First-principles data

compound  symmetry  system  method  remark  result  experimental value
V2Zn5Fe  C222  -  PBEsol+DMFT  -  largest lasting moment of a d shell in the paramagnet 1.221 μB; largest instantaneous moment of a d shell 2.367 μB; mass enhancement of the quasiparticles 2.399  -
cubic BAs  F-43m  +3% uniaxial strain along [001]  HISS  -  computed band gap 1.9 eV  unstrained BAs (zincblende, F-43m): band gap 1.82 eV
ordered Mg₀.₅Zn₀.₅Se₀.₇₅Te₀.₂₅  Pm, #6  -  DFT (PBEsol)  -  volume 26 Å³/atom  -
Pb₂MgSSe₂  Imm2, #44  +1.5% axial strain along [100] at fixed cross-section  PET-OMat-S (machine-learned potential)  -  energy relative to the unstrained cell 1.527 meV/atom; uniaxial stress, positive in tension 1.240 GPa  -
LaSF  P63/mmc  -  DFT (PBEsol)  -  formation energy -3.1 eV/atom  -
PbAg₂SiS₃Se  P1, #1  -  r2SCAN meta-GGA  -  mean electron effective mass 0.53 m_e  -
HfFeNiSi2  I-4m2  -2.4% uniaxial strain along [001]  AM05  -  density of states within about 0.2 eV of the Fermi level 0.615 states/eV per atom; energy relative to the unstrained cell 6.010 meV/atom; uniaxial stress, positive in tension -5.859 GPa  -
AuIn₄AlTe₈  P-42m, #111  -  AM05  doubtful: it includes the strain energy of another functional's geometry  formation energy -0.3 eV/atom  -
HfTaWMo  Pmmm  -  HSE06 hybrid DFT  -  formation energy 0.1 eV/atom  -
D022 vanadium trialuminide  I4/mmm, #139  +2.25% [100]/[001] shear strain  rVV10  -  density of states within about 0.2 eV of the Fermi level 0.252 states/eV per atom; mean Fermi velocity 1.980 10⁵ m/s; energy relative to the unstrained cell 2.467 meV/atom; shear stress 2.387 GPa  -
AgCd₂AlSe₄  I-42m, #121  -  r2SCAN meta-GGA  -  mean electron effective mass 0.13 m_e  -
Ta2Nb2CN  P3m1  -  HSE06 hybrid DFT  -  lowest optical phonon at the zone centre (negative if imaginary) 75.85 cm⁻¹  -
Ti3Pd5  P4/mmm  -  r2SCAN meta-GGA  -  formation energy -0.6 eV/atom  -
YRh₃Sn₂  P6mm, #183  -  DFT-LDA  -  density of states within about 0.2 eV of the Fermi level 0.271 states/eV per atom  -
PtAuAg₂  R3m, #160  -  EAM (force field)  -  lowest optical phonon at the zone centre (negative if imaginary) 44.00 cm⁻¹  -
BaCaZnTe3  Cmcm  -  r2SCAN meta-GGA  -  formation energy -1.5 eV/atom  -
TaRhRu  P6₃/mmc, #194  -  PET-OMat-S (machine-learned potential)  -  bulk modulus 246 GPa  -
LaYAgZn  F-43m  -  DFT (PBEsol)  -  formation energy -0.3 eV/atom  -
SrBi₂HfO₆  R3, #146  -  HISS  -  lowest optical phonon at the zone centre (negative if imaginary) 75.44 cm⁻¹  -
ZrTiAu  Imma, #74  -  vdW-DF2  -  density of states within about 0.2 eV of the Fermi level 1.396 states/eV per atom  -
1T-palladium diselenide  -  -  HSE06+D3(BJ)  -  lowest optical phonon at the zone centre (negative if imaginary) 129.0 cm⁻¹  -
Ca₂Co₄Si₂GeSb  Amm2, #38  -  SevenNet-l3i5 (machine-learned potential)  -  transverse speed of sound in a polycrystal 2.687 km/s; elastic Debye temperature 351.9 K  -
NiZrF6  Fm-3m  +1.5% biaxial strain in the (001) plane  PET-OMat-S (machine-learned potential)  -  lowest optical phonon at the zone centre (negative if imaginary) 42.68 cm⁻¹  -
LuSbO₄  C2/c, #15  -  revPBE0+SOC  -  computed band gap 4.8 eV  -